lithium metatantalate (space group R3c), structure type LiNbO3, shear plane (0001), shear direction [1-100], other σ_ij = 0
functional: r²SCAN
Ta-O bond length (most elongated bond of this type) under a shear strain of 14%: 2.401 Å
Ta-O bond length (most elongated bond of this type) under a shear strain of 15.8%: 2.463 Å
Ta-O bond length (most elongated bond of this type) under a shear strain of 17.5%: 2.532 Å

regular Si-O bond near the interface of orthorhombic Hf0.5Zr0.5O2(100) on amorphous SiO2, 0.6 Å into the amorphous SiO2 from interface 1, total charge 0, reaction: Si-O + H2 → Si-H + H-O
functional: r²SCAN+rVV10 + transition-state theory with a kT/h prefactor
remark: one path at one site in one model; may include a change elsewhere in the stack; not checked against measurements
log10 of the ZPE-corrected forward rate constant in s⁻¹ at 125 °C: -24.0
log10 of the ZPE-corrected forward rate constant in s⁻¹ at 400 °C: -8.7
log10(k_reverse [s⁻¹]) at 125 °C, incl. ZPE: 6.8
log10(k_reverse [s⁻¹]) at 400 °C, incl. ZPE: 9.5

the reaction MoCp2Cl2* → Mo(cyclo[CCHCHCHCH])CpCl2* + H* on Mo(110)
functional: harmonic transition-state theory on r²SCAN+rVV10//rev-vdW-DF2
remark: the same calculation in rev-vdW-DF2 missed its lab check on barriers; it probably has a faster way to split; no saddle, as the path falls straight to the products; further bonds break past the saddle
log10 of the forward rate constant in s⁻¹ at 200 °C: 13.0
log10 of the forward rate constant in s⁻¹ at 300 °C: 13.1
log10 of the forward rate constant in s⁻¹ at 400 °C: 13.0
300 °C reverse rate constant per site at unit coverages, log10(k/s⁻¹): -22.7
log10 γ at 300 °C, γ = reaction probability per gas-surface collision: 0.0

(2×1)-reconstructed Si0.5Ge0.5(100) with each dimer atom capped by a single H, C atom (in C2H6Al; bonded to 3 H and Al; one of 2 alike) of reacted AlMe3 (split into C2H6Al (on Ge) and CH3 (on Si)), adsorption density 0.82 nm⁻²
functional: PBEsol ΔSCF on r²SCAN+rVV10 geometries
remark: its lab check passed, but had no case like this; one random arrangement of the alloy; other products may be lower
C 1s XPS binding energy referred to the vacuum level of the surface before adsorption and calibrated to a single measured peak: 288.17 eV

clean (100)-oriented tungsten surface, one impact of a neutral 15 eV He atom, normal incidence, impact parameters 1.29 and 1.64 Å to two top-layer W atoms, slab at 0 K, depth measured from the topmost host atom, positive inward
functional: r²SCAN molecular dynamics
remark: one trajectory, not a mean
projectile's kinetic energy 0.5 fs into the simulation: 14.95 eV
projectile's kinetic energy 2.9 fs into the simulation: 14.81 eV
projectile's kinetic energy 5.4 fs into the simulation: 14.46 eV
projectile's kinetic energy 7.8 fs into the simulation: 13.51 eV
projectile's kinetic energy 10.5 fs into the simulation: 10.23 eV
projectile's kinetic energy 13.7 fs into the simulation: 7.47 eV

Ca and Si co-doped wurtzite AlN (8.33% and 8.33% of cation sites, respectively), film orientation (0001), 0% biaxial strain, Al40Ca4Si4N48 simulation cell, one quasi-random structure
functional: r²SCAN+rVV10
remark: not checked against measurements
ε_11^S (static, ⊥ c): 8.39
clamped static relative permittivity along the c axis: 9.95

Y3Rh2Si3 (space group Cmcm), r2SCAN-relaxed structure, a < b < c
functional: HSE06
a-axis ρ₀λ figure of merit in the constant-mean-free-path approximation: 19.4 ×10⁻¹⁶ Ω m²
ρ₀λ product along b (constant mean free path approximation): 37.9 ×10⁻¹⁶ Ω m²
c-axis ρ₀λ figure of merit in the constant-mean-free-path approximation: 56.8 ×10⁻¹⁶ Ω m²
resistivity × mean free path (constant MFP, based on direction-averaged conductivity): 31.4 ×10⁻¹⁶ Ω m²

indium zinc oxide (amorphous, 2 In per 1 Zn), In atom (bonded to 6 O; 2.86 Å from the defect) at interstitial H (charge -1; as a hydroxyl; nearest metals Zn at 2.3 Å, Zn at 2.5 Å, In at 2.7 Å, In at 2.9 Å and In at 2.9 Å)
functional: HSE06 on r²SCAN geometries
remark: such values missed their lab check, which had only other elements; a learned potential made the glass; it may ionize in a larger cell; metals trap two of the electrons, and in HSE06 such forms are almost never as stable as charge +1; includes a lasting rearrangement of the glass
C_Q(¹¹⁵In): -184 MHz

regular Si-Si bond near the interface of SiO2 on relaxed Si0.25Ge0.75(001), 0.7 Å into the Si0.25Ge0.75 from interface 2, total charge 0, reaction: Si-Si + H2 → Si-H + H-Si
functional: r²SCAN+rVV10
remark: one path at one site in one model; a route with other bond changes is lower; not checked against measurements
E_TS − E(site⁰) − E(H2, gas): 2.87 eV

the reaction CH3CH2CH2C* → CH3CH2CHC* + H* on Ir(211)
functional: optB88-vdW//rev-vdW-DF2
remark: the same calculation in rev-vdW-DF2 missed its lab check
forward barrier E_a,fwd, referenced to the adsorbed reactant: 0.52 eV

gas-phase reaction WCl5 + SiH(OSiH3)3 → W(Si(OSiH3)3)Cl4 + HCl, second reactant: a molecular model of a hydride; surface modeled: silica
functional: ωB97M-V//ωB97X-D3(BJ)
remark: not checked against measurements; the new group bends back onto the metal, which a surface may not allow; strong spin-orbit coupling is left out
enthalpy change from reactants to products at 298 K: 53.1 kJ mol⁻¹
Δ_rG(100 °C, 1 bar): 67.9 kJ mol⁻¹
Δ_rG(200 °C, 1 bar): 71.0 kJ mol⁻¹
Δ_rG(300 °C, 1 bar): 73.8 kJ mol⁻¹
Δ_rG(400 °C, 1 bar): 76.3 kJ mol⁻¹

N2/h-BN (single molecule, free-standing monolayer, vacancy of one N and its three neighbours, 6 rim atoms replaced by O)
functional: RPBE-D3(0) on r²SCAN+rVV10 geometries
remark: r2SCAN+rVV10 missed its lab check on the few such cases measured
E(physisorbed system) − E(clean surface) − E(free adsorbate): -0.132 eV

H elimination from cyclo[CH2CH2CHCHCH]* on Ru(0001) to give CpH* + H*
functional: harmonic transition-state theory on r²SCAN+rVV10//rev-vdW-DF2
remark: the same calculation in rev-vdW-DF2 missed its lab check on barriers
log10 of the forward rate constant in s⁻¹ at 200 °C: 10.8
log10 of the forward rate constant in s⁻¹ at 300 °C: 11.2
log10 of the forward rate constant in s⁻¹ at 400 °C: 11.6
300 °C reverse rate constant per site at unit coverages, log10(k/s⁻¹): 5.4

diamond cubic Si (space group Fd-3m), vacancy of Si next to interstitial Cl, in its lowest form at each charge
functional: HSE06
remark: the spin is unsure
charge-state +1 relaxation volume, Fermi level pinned to the valence band edge: 10.9 Å³
V_rel (q = +1, E_F = CBM): 8.0 Å³
biaxial strain coefficient of the defect formation energy ((001) plane, tensile positive), lowest value over all orientations, charge state +1, Fermi energy at the valence-band edge: -111 meV/%
maximum dE_f/dε over defect orientations for biaxial tensile strain in the (001) plane, q = +1, E_F at the VBM: -28 meV/%
strain derivative of the defect formation energy for uniaxial stress along [110] (tensile strain positive), charge state +1, E_F at the VBM, minimum over defect orientations: -52 meV/%
maximum strain derivative of the defect formation energy over orientations, uniaxial tension along [110], charge state +1, Fermi level at the VBM: 13 meV/%

short-circuited thin-film capacitor of (001)-oriented P4mm PbTiO3 contacted by the SrO planes of two SrRuO3(001) electrodes, 17 cation planes thick, ending in TiO2, cubic perovskite SrRuO3 strained to fit the film, abrupt single-domain model, with Hf in place of all the outermost cations at its top interface, polarized toward the top interface
functional: PBEsol on r²SCAN+rVV10 geometries
remark: the same calculation in HSE06 missed its lab check; sensitive to spin; a band edge is near the Fermi level in r2SCAN+rVV10, so carriers may spill into the film
electron Schottky barrier height with polarization pointing away from the interface: 1.30 eV
electron barrier Φ_e at the interface with positive bound polarization charge: -0.08 eV
Schottky barrier for holes Φ_Bp (P away from the contact): 0.31 eV
hole Schottky barrier height with polarization pointing toward the interface: 1.69 eV

a free-standing (111) film of 5 cation layers cut from rhombohedral (R3) HfO2, indexed on a 5.1 × 5.1 × 5.1 Å cell, at -1.5% biaxial strain, bare, faces named by its polarization as cut
functional: one-shot HSE06 on r²SCAN+rVV10 orbitals and geometries
remark: not checked against measurements; the film left that phase as it relaxed, and what it became depends on the search
slab excess energy over the equally strained bulk, divided by the combined area of both faces: 0.816 J m-2
energy with respect to strain-free monoclinic bulk (P21/c): 451.7 meV per cation

fluorite ceric oxide, antimony on the cerium site (SbCe)
functional: HSE06
remark: this charge state isn't settled
Sb–O nearest-neighbour bond length for charge +1: 1.95 Å
Sb dopant offset from the lattice site at q = +1: 0.19 Å
Sb–O nearest-neighbour bond length for charge -1: 2.07 Å
Sb dopant offset from the lattice site at q = -1: 0.26 Å

heavily Al-doped Si3Ge (P-4m2) with 1.56% substitution on the Ge sublattice (1.9×10²⁰ cm⁻³), ordered alloy, neutral dopants in a periodic supercell, undoped r2SCAN lattice parameters, without SOC
functional: LAK on r²SCAN geometries
remark: not checked against measurements
shift of the lowest VBM sublevel (doped − undoped): -0.237 eV
lowest-sublevel spectral weight of the split valence band edge E_v: 7 %
change in energy with doping of the next-to-lowest level arising from valence band edge splitting: 0.047 eV
second-lowest-sublevel spectral weight of the split valence band edge E_v: 92 %

gas-phase reaction Zn(OiPr)2 → Zn(OH)(OiPr) + propene
functional: transition-state theory on ωB97M-V//PBE0-D3(BJ)
remark: not checked against measurements
decadic logarithm of k∞ in s⁻¹ at a temperature of 200 °C: -14.1
decadic logarithm of k∞ in s⁻¹ at a temperature of 300 °C: -9.1
decadic logarithm of k∞ in s⁻¹ at a temperature of 400 °C: -5.6

amorphous SiO2 with 4.1 OH per nm², TaCl5 adsorbed on a full inhibitor layer of (dimethylamino)trimethylsilane (bound by SiMe3(NMe2) + H* → SiC3H9* + C2H7N; 2.8 per nm²), 1.45 nm² cell
functional: optB88-vdW//r²SCAN+rVV10
remark: not checked against measurements; one patch of a glass that a learned potential made; the slab has a lower form
molecular adsorption energy, E(surface + molecule) − E(surface) − E(molecule): -0.73 eV

H⁺ release from [Co(C3H4N2)(H2O)5]³⁺ to form [Co(C3H4N2)(OH)(H2O)4]²⁺ in aqueous solution, ligand, in any protonation state: pyrazole
functional: r²SCAN-D4/SMD//B3LYP-D4 with no outer waters and a literature proton hydration energy
remark: the same calculation in ωB97M-V/SMD missed its lab check; the method's mean absolute error on like measurements is 4.0 log units
dissociation constant (pKa, 25 °C): -6.9

β-Si3N4(0001) with 6.0 NH2 and 6.0 NH per nm², band of the Si-N stretch of NH2 bonded to Mo and Si (mixed with the motion of the slab's own bonds; one mode per cell) at the reacting site after the step Mo(CO)6 → Mo(CO)5* + CO, 1.5 nm² cell
functional: r²SCAN+rVV10
remark: such values missed their lab check in r2SCAN+rVV10; the product may have lower forms
harm. freq.: 786 cm^-1

O-site F in amorphous In-Zn mixed oxide ([In]:[Zn] = 1:3), E_F at the CBM, chemical potentials referenced to ½F2 and ½O2
functional: r²SCAN
remark: a learned potential made the glass; not checked against measurements; some sites trap no further electrons
σ of the defect formation energy E^f over all sampled sites for q = +1: 0.34 eV

aqueous [Si(C6H5O2)(OH)3], tetrahedral, singlet, ligand bound by 1 phenolic O, protonated at phenolic O; ligand, in any protonation state: catecholate
functional: ωB97M-V/SMD//B3LYP-D4 with 12 explicit outer waters
total charge on the outer waters from IAO population analysis: 0.12 e